Compound & Space group & System & Method & Remark & Surface energy σ [J/m2] \\
\hline
TiRuTe (titanium ruthenium telluride) & F$\bar{4}$3m & (111) surface plane & r²SCAN+rVV10 & may be polar & 1.86 \\
Sc$_3$O$_4$ (scandium oxide) & Cmcm & (120) surface plane & r2SCAN & - & 1.26 \\
CaBa$_2$B$_2$N$_4$ & C2/m & (001) surface plane & r²SCAN+rVV10 & may be polar & 0.85 \\
CaCu$_2$O$_4$ (calcium copper oxide) & I4$_1$/a & (110) surface plane & r2SCAN & - & 1.49 \\
Ba$_3$Ca$_2$Ge$_3$ (barium calcium germanide) & Cmcm & (131) surface plane & r2SCAN & perhaps lowered by a distortion & 0.48 \\
lithium bismuthate (LiBiO$_3$) & Pnna & (011) surface plane & r2SCAN & may be polar & 0.94 \\
BaHgTe2 & Pa-3 & (410) surface & r²SCAN+rVV10 & perhaps lowered by a distortion & 0.42 \\
magnesium hafnate (MgHfO$_3$) & R3c & (11$\bar{2}$0) surface plane & r2SCAN & - & 1.81 \\
LaB$_3$N$_4$ & P$\bar{6}$2c & (0001) surface plane & r2SCAN & - & 0.49 \\
intermetallic Sc$_3$Hf$_3$Ru$_8$Bi$_2$ & Pm$\bar{3}$m & (321) surface plane & PBEsol & - & 2.23 \\
Na$_2$LuScO$_4$ (sodium lutetium scandium oxide) & C2/m & (31$\bar{1}$) surface plane & r²SCAN+rVV10 & - & 1.01 \\
Mo$_4$TiHf$_{12}$Sc$_7$N$_{24}$ & P1 & (01$\bar{1}$) surface plane & r2SCAN & - & 2.13 \\